DFT results

Formula & Method & Valence band lineup (film measured from the substrate) [eV] & Conduction band lineup (film measured from the substrate) [eV] \\
\hline
BaF$_2$(110)/BaNb$_2$O$_6$(010) & r2SCAN+rVV10 with HSE06 band edges & -2.01 & 2.48 \\